DFT results

The (11-20) surface of Hf2TaC2N (P3m1) (4.8 Å film) was studied in HSE12s, where its calculated bandgap equals 0.0 eV. The (11-20) surface of NiAs-type TiSe (P63/mmc) (6.7 Å film) was studied in HSE06, where its calculated bandgap equals 0.0 eV. Within HSE06, a film, in (100) orientation, of Rh6CoPt2 (≈11-Å-thick layer with the outermost Rh substituted by Ir, indices in the ordered crystal's lattice basis) is found to have a calculated bandgap of 0.0 eV. Within r2SCAN+SOC, Cs2AuMnBr6 (I4/mmm, tetragonal) (remark: doubtful: the result may owe much to the strain of another method's geometry) is found to have a calculated bandgap of 0.6 eV.